Calculated properties

the reaction Ru(C2H5)Cp(CO)2* + H* → Ru(C2H5)(CO)2* + CpH* on Ru(0001) precovered with 7.5 H per nm², 1.59 nm² cell; rev-vdW-DF2 (remark: a lower path, on which other bonds change too, may exist; DFT didn't follow the whole path); Ru-C distance in the transition state (breaking bond): 2.26 Å; C-H distance in the transition state (forming bond): 2.21 Å; magnitude of the transition state's imaginary frequency (rigid slab): 94 cm-1; net Bader charge on the adsorbate in the transition state: -1.25 e; zero-point correction to the forward barrier: -0.13 eV